Computed values

Q: What does DFT (r2SCAN) give for HfSSe [C2/m]?
A: The hole mass (harmonic mean over directions) is 0.302 m_e.

Task: estimate the MS0 result for a freestanding sheet of InSbO3 [R-3] (3 layers).
Answer: hole mass (harmonic mean over directions) 3.396 m_e

Q: What does DFT (r2SCAN) give for monoclinic fergusonite LuNbO4?
A: The hole mass (harmonic mean over directions) is 1.808 m_e.

Task: estimate the DFT-PBEsol result for Mg6Zn3HgS2Te8 [Cm].
Answer: hole mass (harmonic mean over directions) 0.290 m_e and energy of mixing from Mg3Zn2STe4 and Mg3Hg2STe4 in the R3m structure -3.827 meV/atom

Task: estimate the DFT (r2SCAN) result for Cs2BaSn2S4 [C2/m].
Answer: hole mass (harmonic mean over directions) 0.639 m_e

Task: estimate the hybrid DFT (HSE06) result for Tl2TiCl2Br4 [C2/m] (remark: doubtful).
Answer: hole mass (harmonic mean over directions) 0.932 m_e

Q: What does WC give for Cs6P2Se5S [Cm] (remark: doubtful)?
A: The hole mass (harmonic mean over directions) is 2.189 m_e.

Q: What does TASK give for a freestanding sheet of O3-NiO2 (3 layers)?
A: The hole mass (harmonic mean over directions) is 3.344 m_e.